The reaction In(tfac)* + F* + Htfac(g) → In(tfac)2* + HF(g) (tfac = trifluoroacetylacetonate) at a top In atom (originally bonded to 3 O and 3 F) on fluorinated bixbyite In2O3(111), F areal density 3.4 × 10¹⁴ cm⁻² (A = 1.78 nm² per surface cell) was studied in r2SCAN+rVV10 (remark: not checked against measurements; a state may be metastable), where its ligand-uptake reaction energy equals 0.42 eV.

the reaction Ir(PF3)* → Ir* + PF3* on Si-terminated IrSi(011) (axes b < a < c) precovered with 10.2 P per nm² (lateral cell area: 1.57 nm²) was studied in harmonic transition-state theory on RPBE//rev-vdW-DF2, where its lg(k_fwd/s⁻¹) at 200 °C equals -4.3, its lg(k_fwd/s⁻¹) at 300 °C equals -1.2 and its lg(k_fwd/s⁻¹) at 400 °C equals 0.9.

A Cl atom (bonded to Ta; one of 3 alike) of intact adsorbed TaCl5 on a-HfO2 with F coverage of 6.7 nm⁻² (coverage = 0.84/nm2) was studied in HSE06 ΔSCF on r2SCAN+rVV10 geometries (remark: not checked against measurements; one small patch, and a learned potential made the glass; the surface is metastable, as it has a lower form), where its Cl 2p3/2 binding energy shift with respect to the mean Cl bonded to Ta in the free TaCl5 molecule (5 atoms) equals -0.36 eV.

Within r2SCAN on HSE06 geometries, a Ge substitutional on P (GeP) in GaP (charge 0, spin 1/2, about C1 symmetry, nucleus: P with 4 Ga at 2.36 to 2.39 Å, 3.81 Å from the atom with the most spin) (remark: sensitive to the k-mesh; the isotropic part lacks core polarization) is found to have an A_iso(³¹P) of 37.1 MHz and a dipolar ³¹P hyperfine coupling T (A∥ = A_iso + 2T) of 19.3 MHz.

Within transition-state theory with Eckart tunneling on ωB97M-V//ωB97X-D3(BJ), the gas-phase reaction MoCp2 + cyclo[NHSiH2NHSiH2] → MoH(cyclo[NSiH2NHSiH2])Cp2 (second reactant: a molecular model of a silazane ring of two Si; surface modeled: silicon nitride) (remark: not checked against measurements; a structure keeps a stray imaginary mode; needs a change of spin, so may be far slower; another path, which needs no crossing of spins, may set the rate) is found to have a base-10 logarithm of the bimolecular rate constant in cm³ molecule⁻¹ s⁻¹ for the singlet path at 100 °C in the high-pressure limit of -22.0, a base-10 logarithm of the bimolecular rate constant in cm³ molecule⁻¹ s⁻¹ for the singlet path at 200 °C in the high-pressure limit of -20.7, a base-10 logarithm of the bimolecular rate constant in cm³ molecule⁻¹ s⁻¹ for the singlet path at 300 °C in the high-pressure limit of -19.8 and a base-10 logarithm of the bimolecular rate constant in cm³ molecule⁻¹ s⁻¹ for the singlet path at 400 °C in the high-pressure limit of -19.1.

Within r2SCAN, a (0 0 1)-oriented Rh2Si surface (space group Pnma) (Co2Si-type, lattice axes b < a < c, slab thickness 22.1 Å, relaxed 1×1, cut between layers separated by 0.80 Å, Rh outermost on each side, Rh lying 1.85 Å under the outermost atom) (remark: r2SCAN probably overstates the clean faces' magnetism) is found to have an outward displacement from the ideal bulk position of -0.05 Å, a displacement parallel to the surface from the ideal bulk site of 0.04 Å, a QTAIM atomic charge of -0.68 e and a shortest Rh-Si interatomic distance of 2.342 Å.

A freestanding 1.94-nm-thick (10-10)-oriented thin film of Al3Ir (space group P6_3/mmc) (16-atomic-layer slab, Al termination on both surfaces, 300 K, current ∥ [1-210]) was studied in PBEsol + non-self-consistent spin-orbit coupling on rescaled r2SCAN geometries (remark: not checked against measurements; partly reconstructed from the ideal cut), where its ballistic conductance per unit width equals 9.15 G₀/nm, its specific ballistic conductance G_b/A equals 0.365 ×10¹⁵ S/m², its ballistic conductance per unit area normalised by its bulk value equals 1.37 and its conductivity ratio σ/σ_bulk assuming equal, constant relaxation times equals 1.35.

Within r2SCAN, a Gd substitutional on Zn (GdZn) in zinc blende ZnS is found to have a Bader charge on Gd for defect charge state q = +1 of 1.90 e.

Within r2SCAN, near-interfacial N_i defect in a SiO2/Si3N4 stack (a-Si3N4, 3.1 Å from interface 1, bonding 1 N + 2 Si (charge +1) / 3 Si (charge -3)) (remark: one site in one model; a metastable level in HSE06; the same calculation in HSE06 missed its lab check) is found to have an E_t − E_v (-1/-2), a-Si3N4 of 2.45 eV and an E_t − E_v (-2/-3), a-Si3N4 of 2.54 eV.

the first transition state in the aqueous oxidation of the Al-N bond of Al(OH)2(H2O)-NH2 (a cluster model of AlN) by H2O2 (3 further explicit waters, etchant at 1 mol/L, multistep oxidation; at this point: Al-O forms and 2 H transfers) was studied in B3LYP-D4/C-PCM, where its Al–N(leaving group) distance equals 2.025 Å, its imaginary frequency magnitude equals 1216 cm-1, its r(Al–O, forming) equals 2.069 Å and its angle θ between the incipient bond and the bond to the leaving group (LG) equals 177 deg.

a (1 1 0)-oriented SnO2 surface (space group P4_2/mnm) (rutile structure, 16.8 Å thick slab, O-terminated on both sides, relaxed in a (1×1) surface cell, cleaved between atomic planes 0.75 Å apart, O atom 1.19 Å below the topmost atom) was studied in r2SCAN, where its outward displacement from the ideal bulk position equals 0.16 Å, its displacement parallel to the surface from the ideal bulk site equals 0.06 Å, its QTAIM atomic charge equals -1.25 e and its shortest O-Sn interatomic distance equals 2.046 Å.

Within r2SCAN+rVV10, the band of the Si-O stretch of OH bonded to Si (mixed with the bend of OH bonded to Si; motion of the slab's own bonds; 5 modes per cell) at the reacting site before the step O-H* + Hf(MeCp)2Me(OMe) → O-Hf(MeCp)2(OMe)* + CH4 on α-cristobalite SiO2(101) with 4.9 single silanols per nm² (1.6 nm² cell) (remark: such values missed their lab check in r2SCAN+rVV10) is found to have an intensity-weighted band centre (harmonic) of 915 cm-1 and a harmonic wavenumber ν̃ of the deuterated analogue (D instead of H) of 873 cm-1.

The Ca–Hf complex (CaAl–HfAl) in alpha-Al2O3 (space group R-3c) (charge +2, spin 1, about C1 symmetry, nucleus: Al with 6 O at 1.79 to 2.16 Å, 5.86 Å from the atom with the most spin) was studied in DD-PBE0 on HSE06 geometries (remark: the isotropic part lacks core polarization), where its isotropic component of the aluminum-27 hyperfine interaction equals -13.4 MHz and its b(²⁷Al) = (A_∥ − A_iso)/2 equals 0.33 MHz.

polar o-Hf0.75Zr0.25O2 with 6.25% of the cations replaced by Gd and 1.56% of the O sites left vacant as compensation (no applied stress, Hf23Zr7Gd2O63 quasirandom supercell (one configuration), homogeneous reversal via polar-spacer layer interchange) was studied in PBEsol (remark: the same calculation in r2SCAN+rVV10 missed its lab check; real films switch at far lower fields), where its ideal coercive field from the steepest point of the switching energy profile, forward equals 11.9 MV/cm and its backward intrinsic coercive field (maximum-slope estimate from the switching path) equals 9.0 MV/cm.

Within rev-vdW-DF2, the reaction 7 Al(C2H5)3(g) + ZrF4(g) → ZrAl3(s) + 4 Al(C2H5)2F(g) + 13 C2H4(g) + 13/2 H2(g) (remark: this method missed its lab check, putting depositions too far uphill) is found to have an electronic contribution to the reaction energy of 10.23 eV, a reaction free energy at 200 °C with each gas at 1 bar of -1.12 eV, a reaction free energy at 300 °C with each gas at 1 bar of -3.12 eV and a reaction free energy at 400 °C with each gas at 1 bar of -5.09 eV.

Within HSE06 ΔSCF on r2SCAN+rVV10 geometries, a Cl atom (bonded to Hf; one of 4 alike) of intact adsorbed HfCl4 on Si0.5Ge0.5(100) with Si–OH and Ge–H on every dimer, alternating sides along the dimer row (coverage = 0.82/nm2) (remark: its lab check passed, but had no case like this; one random arrangement of the alloy) is found to have a Cl 2p3/2 binding energy (referenced to the vacuum level of the adsorbate-free surface, calibrated to one measured line) of 204.12 eV.

Within HSE06 on r2SCAN geometries, the 84 O atoms in gallium zinc oxide (amorphous, 1 Ga per 2 Zn) (non-defective cell, melt-quench realization 6) (remark: such values missed their lab check; a learned potential made the glass) is found to have an all-site mean magnitude of C_Q (e²qQ/h) for ¹⁷O of 3.77 MHz, a mean absolute ¹⁷O quadrupolar coupling constant C_Q over the 42 sites coordinated by 3 metal atoms of 4.85 MHz and a mean absolute ¹⁷O quadrupolar coupling constant C_Q over the 42 sites coordinated by 4 metal atoms of 2.69 MHz.

A Li substitutional on Ga (LiGa) in Ga7AlAs8 (space group F-43m) (ordered-alloy host, defect on the 24g Wyckoff position with 4 As neighbours (mean distance 2.46 Å), growth extreme that favours the defect, μ_Li − μ_Li(elemental) = -1.15 eV, μ_Ga − μ_Ga(elemental) = -0.89 eV) was studied in r2SCAN with HSE06 band edges + a hydrogenic model with r2SCAN's band mass (remark: not checked against measurements), where its formation energy at the VBM for charge state 0 equals 2.32 eV and its formation energy at the VBM for charge state -1 equals 2.36 eV.

Randomly placed Ge atoms on Ir sites in Ir (space group Fm-3m) (12.0 per 100 lattice sites, atoms at rest, averaged over directions) was studied in LDA + Kubo-Greenwood on PBEsol geometries, where its residual resistivity ρ_0 equals 55.1 micro-ohm cm and its residual resistivity per unit defect concentration equals 4.6 μΩ cm per % of sites.

P on Si's site next to Ti on Si's site in beta-Si3N4 (space group P63/m) (in its lowest form at each charge) was studied in r2SCAN (remark: not checked against measurements), where its relaxation volume in charge state +1 with the Fermi level at the valence band maximum equals 3.8 Å^3, its V_rel (q = +1, E_F = CBM) equals 6.1 Å^3, its gradient of formation energy against tensile biaxial strain, (001) plane, charge +1, p-type limit (E_F at VBM) equals -39 meV/%, its strain sensitivity of the defect formation energy under [100] uniaxial tensile stress, signed minimum over orientations (q = +1, Fermi level at VBM) equals -33 meV/% and its max ∂E_form/∂ε for [100] uniaxial stress, tension positive, maximum taken over orientations, charge state q = +1, ε_F = VBM equals 4 meV/%.

Within ωB97X-D3(BJ), the encounter complex in the gas-phase protolytic reaction of W(OH)Cl4 with H2O yielding W(OH)2Cl3 and HCl (multiplicity: doublet) is found to have an entropy with respect to the infinitely separated reactants (298 K, 1 bar) of -146.0 J/(mol K), a net charge of the first reactant fragment from Hirshfeld population analysis of -0.24 e and a net unpaired spin population on the atoms from the first reactant of 1.00.

Within rev-vdW-DF2, the band of the Si-C stretch of CH3 bonded to Si (one mode per cell) at the reacting site before the step Cl* + SiMe3* → SiMe3Cl (earlier: SiMe3Cl dissociates at its bond to Cl) on Ru(0001) with no preadsorbed species (A_cell = 1.0 nm²) is found to have a d_avg of the bonds involved in the stretching mode of 1.900 Å.

a free-standing (101) film of 6 cation layers cut from anatase (I41/amd) TiO2 (2×1 cell, bare, doped with 1 Ge for Ti per 39 Å² cell, dopants in the outermost cation layer) was studied in r2SCAN on r2SCAN+rVV10 geometries (remark: not checked against measurements), where its solution energy (taking up rutile GeO2 and giving off rutile TiO2) equals 0.443 eV per Ge and its change in vacuum-level discontinuity on dopant incorporation (surface near the dopants minus remote surface) equals 0.11 eV.

Within RPBE, the Mg–vacancy pair (MgNb–VNb) in Nb (most stable configuration on the diffusion path) (remark: a rival form or path lies close; the same calculation in PBEsol missed its lab check) is found to have a minimum principal component of the elastic dipole tensor (positive = expansive) of -7.9 eV, a second-largest principal component of the elastic dipole tensor (positive if the defect expands the lattice) of -4.0 eV and a P_1 (elastic dipole principal values ordered P_1 ≥ P_2 ≥ P_3, positive for dilatation of the crystal) of -4.0 eV.